First-principles data

Compound & System & Method & Remark & Alloy formation energy referenced to the corresponding Bi$_2$Te$_2$Se and Bi$_2$Te$_2$S sheets [meV atom⁻¹] \\
\hline
Bi$_6$Te$_6$Se$_2$S & isolated sheet & PET-OMAD-S (machine-learned potential) & doubtful: the cell and its end members may not have kept one structure & 1.932 \\